{"compound": "C", "space_group": "Fd-3m", "system": "under a constant hydrostatic tension of 2 GPa, in tension along [100], other stresses relaxed, stress and strain counted from the hydrostatic state", "method": "r²SCAN", "strain enthalpy (at 15% tensile strain) [meV/atom]": 382.1, "strain enthalpy (at 17.5% tensile strain) [meV/atom]": 508.4, "strain enthalpy (at 20% tensile strain) [meV/atom]": 648.6, "strain enthalpy (at 22.5% tensile strain) [meV/atom]": 801.2, "strain enthalpy (at 25% tensile strain) [meV/atom]": 964.5, "strain enthalpy (at 27.5% tensile strain) [meV/atom]": 1137.3}
{"compound": "Cu", "space_group": "Fm-3m, No. 225", "system": "[100] tensile test at a constant confining pressure of 4 GPa, other stresses relaxed, stress and strain measured from the hydrostatically compressed state", "method": "r²SCAN", "strain enthalpy (at 1% tensile strain) [meV/atom]": 0.3, "strain enthalpy (at 2.5% tensile strain) [meV/atom]": 2.1, "strain enthalpy (at 5% tensile strain) [meV/atom]": 8.7, "strain enthalpy (at 7.5% tensile strain) [meV/atom]": 20.1}
{"compound": "CoSi2", "space_group": "Fm-3m, No. 225", "system": "C1 (fluorite) structure, pulled along [100] with a hydrostatic tensile preload held at 2 GPa, other stresses relaxed, stress and strain net of the preload", "method": "r²SCAN", "remark": "run without spin, though a magnetic state lies lower at the highest stress; past the first instability in r2SCAN", "strain enthalpy (at 30% tensile strain) [meV/atom]": 313.4, "strain enthalpy (at 32.5% tensile strain) [meV/atom]": 364.4, "strain enthalpy (at 35% tensile strain) [meV/atom]": 418.5, "strain enthalpy (at 37.5% tensile strain) [meV/atom]": 475.3, "strain enthalpy (at 40% tensile strain) [meV/atom]": 534.3, "strain enthalpy (at 42.5% tensile strain) [meV/atom]": 595.2}